Compound; Theory; Remark; Result
a-NbTiTeOx (Nb:Ti:Te = 35:7:58); DFT (r2SCAN); a learned potential made the glass; low-frequency dielectric constant 29.8
a-La-Hf-O-N (cation ratio La:Hf = 73:27, N/(N+O) = 0.06); r2SCAN+rVV10; a learned potential made the glass; "dens. 7.015 g/cm^3; Young's modulus 94.6 GPa; average number of nearest neighbors per cation 6.40; mean bond length ⟨d⟩ 2.378 angstrom; formation energy per atom (E_form) -3.58 eV per atom"
a-Ge–Te–S (11 at.% Ge, 64 at.% Te and 25 at.% S); r2SCAN with HSE06's shift; "a learned potential made the glass; this method failed a lab check: Tauc gap, between like materials"; theoretical optical gap E_opt from Tauc extrapolation 0.766 eV
amorphous Al77Y23 oxide; r2SCAN with HSE06's shift; a learned potential made the glass; "theoretical optical gap E_opt from Tauc extrapolation 5.77 eV; refractive index at 633 nm 1.739"